Calculated properties

r²SCAN predicts that Sr4Rh3C5 (C2/m) has a real part ε1 of the complex permittivity for 633 nm light of 5.2 and an Im(ε) at 633 nm of 8.0.
r²SCAN gives SrLa3Al8 (P3m1) a real part ε1 of the complex permittivity for 633 nm light of -3.9 and an Im(ε) at 633 nm of 27.